Simulation summary

Q: What does PBEsol give for BaSrCo4P8 (space group P4/mmm) (+3% biaxial strain in the (001) plane) (remark: doubtful)?
A: The E(ε) − E(0) is 19.24 meV/atom.

Task: estimate the LDA result for Pb3SSe2 (space group P-3m1, no. 164) ((0001)-plane biaxial strain: +1.5%, cell clamped out of plane).
Answer: E(ε) − E(0) 4.860 meV/atom and mean in-plane stress (negative in compression) 1.921 GPa